Simulation summary

Within mBEEF, 4Hb-tantalum disulphide is found to have a density of states within about 0.4 eV of the Fermi level of 0.515 states/eV per atom.
AgBa₄O₈Zr (space group Cmmm) was studied in r2SCAN meta-GGA, where its volume equals 17 Å³ per atom.
Within HSE06 hybrid DFT, CrO₄Zn₂ (space group C2/c) (at the lattice parameters of Zn₂WO₄) is found to have a magnetic moment of 0.3 μB per atom.
CdPb₅S₃Se₃ (space group P4/mmm) was studied in PET-MAD-S 1.6 (machine-learned potential), where its shear modulus (Hill average) equals 23.70 GPa, its Young's modulus (Hill average) equals 61.61 GPa, its elastic constant C11 equals 85.42 GPa, its elastic constant C12 equals 50.91 GPa, its elastic constant C13 equals 18.72 GPa and its elastic constant C33 equals 114.8 GPa.
Within DFT (PBEsol), CaHfNaNbO₆ (space group F4̄3m) (remark: doubtful) is found to have a hole mass (harmonic mean over directions) of 1.469 m_e.
AuZr₃ (space group P4/mmm) was studied in HSE06 hybrid DFT, where its density of states within about 0.2 eV of the Fermi level equals 0.531 states/eV per atom and its mean Fermi velocity equals 3.845 10⁵ m/s.
CHf₂ (space group P3̄m1) was studied in HSE06 hybrid DFT, where its density of states within about 0.2 eV of the Fermi level equals 0.500 states/eV per atom and its mean Fermi velocity equals 4.222 10⁵ m/s.
ordered Ga₀.₇₅Al₀.₂₅As₀.₆₂₅Sb₀.₃₇₅ (space group R3m) was studied in PET-OMAD-S (machine-learned potential), where its volume equals 25 Å³ per atom.
Within HSE06 hybrid DFT, CuFe₂IO₆ (space group R3) (remark: not the ground state; doubtful: it includes the strain energy of another functional's geometry) is found to have a formation energy of -0.8 eV per atom.
Within HISS+SOC, Ag₃BiO₄ (space group Aem2) (remark: doubtful) is found to have a calculated band gap of 0.6 eV.
SbNiF6 (space group R-3) (at 1.5 GPa) was studied in r2SCAN meta-GGA, where its volume equals 13 Å³ per atom.
LiMgNaSe₄Zr (space group P2/m) (-0.5% [100] uniaxial strain) was studied in DFT (PBEsol), where its electron effective mass equals 0.38 electron masses.